an α-In2Se3 monolayer (at -2% biaxial strain, uniform polarization reversal at fixed lattice, starting with the fourfold metal below and sixfold above, s is the path length over all atoms) was studied in r²SCAN+rVV10 (remark: not checked against measurements), where its energy relative to the start at s = 5.48 Å equals 0 meV per 5-atom cell.